Simulation summary

DFT (r2SCAN) gives VMoB2 (No. 26) a polycrystalline transverse sound velocity of 5.419 km s⁻¹ and a Debye temperature from elastic constants of 837.5 K.

PET-OMAD-S (machine-learned potential) predicts that Zr3HfTi2Ge2P (Amm2) has a polycrystalline transverse sound velocity of 3.146 km s⁻¹ and a Debye temperature from elastic constants of 399.6 K.

SevenNet-0 (machine-learned potential) gives RuNiPt4 (Amm2) a polycrystalline transverse sound velocity of 1.754 km s⁻¹ and a Debye temperature from elastic constants of 241.6 K.

DFT (r2SCAN) predicts that Ta2Pt2AlIn (No. 115) has a polycrystalline transverse sound velocity of 2.510 km s⁻¹ and a Debye temperature from elastic constants of 312.0 K.

MACE-MPA-0 (machine-learned potential) predicts that V3RhPt4 (No. 38) has a polycrystalline transverse sound velocity of 2.418 km s⁻¹ and a Debye temperature from elastic constants of 331.4 K.

MACE-MPA-0 (machine-learned potential) predicts that TiNb3Co4Si4 (No. 6) has a polycrystalline transverse sound velocity of 2.969 km s⁻¹ and a Debye temperature from elastic constants of 402.7 K.

SevenNet-0+D3(BJ) (machine-learned potential) predicts that Rb6Te5Se (No. 157) (remark: doubtful: it relaxed to a cell whose proportions differ from the given one's by over 8%) has a polycrystalline transverse sound velocity of 1.406 km s⁻¹ and a Debye temperature from elastic constants of 133.7 K.

PET-MAD-S 1.6 (machine-learned potential) gives Ga5Al2N5As2 (No. 8) a polycrystalline transverse sound velocity of 3.802 km s⁻¹ and a Debye temperature from elastic constants of 526.3 K.

SevenNet-0 (machine-learned potential) gives CuAgBiO4 (P-1) a polycrystalline transverse sound velocity of 2.049 km s⁻¹ and a Debye temperature from elastic constants of 293.8 K.

PET-OMAD-S (machine-learned potential) gives BaSr3Pd2Au (No. 160) a polycrystalline transverse sound velocity of 1.521 km s⁻¹ and a Debye temperature from elastic constants of 162.9 K.

PET-OMAD-S (machine-learned potential) predicts that V3MoGe8 (No. 71) has a polycrystalline transverse sound velocity of 3.683 km s⁻¹ and a Debye temperature from elastic constants of 497.6 K.

PET-OMAD-S (machine-learned potential) gives Ca3Hg2As2P2 (Cm) a polycrystalline transverse sound velocity of 2.192 km s⁻¹ and a Debye temperature from elastic constants of 258.1 K.

SOGGA predicts that Sb2Te2SeS (No. 2) has a polycrystalline transverse sound velocity of 1.401 km s⁻¹ and a Debye temperature from elastic constants of 153.9 K.

EAM (force field) predicts that TaMo5W3 (No. 44) has a polycrystalline transverse sound velocity of 2.991 km s⁻¹ and a Debye temperature from elastic constants of 395.1 K.

DFT (r2SCAN) gives Ta3Nb3Ga2N2 (Cm) a polycrystalline transverse sound velocity of 3.024 km s⁻¹ and a Debye temperature from elastic constants of 413.6 K.

MACE-MPA-0 (machine-learned potential) predicts that Sc4Ni3PtPd4Zn2Cd2 (No. 42) has a polycrystalline transverse sound velocity of 1.871 km s⁻¹ and a Debye temperature from elastic constants of 248.7 K.

DFT (LDA) predicts that CsRbIn2O2 (No. 8) has a polycrystalline transverse sound velocity of 1.701 km s⁻¹ and a Debye temperature from elastic constants of 194.4 K.

PET-MAD-S 1.6 (machine-learned potential) gives Mg2TiCuZn2CdSi2 (No. 38) a polycrystalline transverse sound velocity of 2.875 km s⁻¹ and a Debye temperature from elastic constants of 376.4 K.

PET-OMat-S (machine-learned potential) predicts that Sr2Pd3ZnAl2Ga2 (No. 24) has a polycrystalline transverse sound velocity of 1.663 km s⁻¹ and a Debye temperature from elastic constants of 204.1 K.

PET-OMat-S (machine-learned potential) predicts that Sc4Hf4Co3IrCu4 (P-43m) has a polycrystalline transverse sound velocity of 2.173 km s⁻¹ and a Debye temperature from elastic constants of 285.7 K.

SevenNet-0 (machine-learned potential) predicts that SnPbGe4Si10 (No. 38) has a polycrystalline transverse sound velocity of 2.612 km s⁻¹ and a Debye temperature from elastic constants of 306.5 K.

MACE-MPA-0 (machine-learned potential) gives TaNb3Co8Al4 (No. 221) a polycrystalline transverse sound velocity of 2.822 km s⁻¹ and a Debye temperature from elastic constants of 402.7 K.

PET-OMat-S (machine-learned potential) gives Ba2FeCu3Ga10 (No. 8) a polycrystalline transverse sound velocity of 2.326 km s⁻¹ and a Debye temperature from elastic constants of 286.6 K.

PET-OMat-S (machine-learned potential) gives Y2Ni8InSnAl4 (No. 12) a polycrystalline transverse sound velocity of 2.372 km s⁻¹ and a Debye temperature from elastic constants of 315.5 K.